DFT results

| crystal | symmetry | experimental value | method | bulk modulus [GPa] |
|---|---|---|---|---|
| NO3S4TaZr3 | C2/m, #12 | - | DFT-r2SCAN | 37 |
| ordered Ga0.5Al0.5N | Pna21, #33 | - | DFT-r2SCAN | 204 |
| NbOTi2 | Cmmm, #65 | - | r²SCAN+rVV10 | 185 |
| AlBCMgO6 | P2/c, #13 | - | r²SCAN+rVV10 | 168 |
| aluminum antimonide (AlSb) | Pm-3n, #223 | AlSb (F-43m): bulk modulus 56 GPa | DFT-r2SCAN | 42 |
| Ca2N2Y | P-3m1, #164 | - | DFT-r2SCAN | 57 |
| Ag2GaInO4 | P-3m1, #164 | - | DFT-r2SCAN | 139 |
| MgGaAl2 | P4/mmm | - | r²SCAN+rVV10 | 69 |
| Cu3O19Ta7 | P63/m, #176 | - | r²SCAN+rVV10 | 218 |
| NaNb2CS2 | P63/mmc | - | DFT-PBEsol | 113 |
| CaNi3O7 | R-3, #148 | - | r²SCAN+U | 111 |
| AuFe4Pd3 | I4/mmm, #139 | - | DFT-r2SCAN | 176 |
| Ca2N4OSrZn4 | R3m, #160 | - | DFT-r2SCAN | 126 |
| BaMg2O7Si2 | Pnma, #62 | - | DFT-r2SCAN | 63 |
| Cu2S2Se2SnZn | Fmm2, #42 | - | DFT-r2SCAN | 70 |
| ZnMnO2 | Pmn21 | - | DFT-r2SCAN | 135 |
| NaBC | P63/mmc | - | r²SCAN+rVV10 | 145 |
| NdRhGe3 | I4mm | - | DFT-r2SCAN | 108 |
| Hf3SnN | Cmcm | - | DFT-r2SCAN | 155 |
| AsInS | P21/m, #11 | - | r²SCAN+rVV10 | 60 |
| V5Ge3 | P63/mcm | - | DFT-r2SCAN | 124 |
| CaFe2Na3O12P3 | C2/c, #15 | - | r²SCAN+U | 91 |
| AsGeNb2Si2 | P4mm, #99 | - | DFT-PBEsol | 166 |
| Ca12F20Se3 | C2/m, #12 | - | DFT-r2SCAN | 79 |
| Co5CdIn10 | P2/m | - | DFT-r2SCAN | 86 |
| NiGa2O4 | Imma | - | r²SCAN+U+rVV10 | 216 |
| gallium phosphide (GaP) | P42/mnm, #136 | GaP (zincblende, F-43m): bulk modulus 88.7 GPa | DFT-r2SCAN | 80 |
| Mg3ZnPo4 | P-43m | - | r²SCAN+rVV10 | 36 |
| KAcTe2 | P63/mmc | - | r²SCAN+rVV10 | 26 |
| LiN4TiVZn | Pc, #7 | - | DFT-r2SCAN | 137 |
| Cs3CuO3 | Pbca, #61 | - | r²SCAN+U | 30 |
| As4Cd | P41212, #92 | - | r²SCAN+rVV10 | 54 |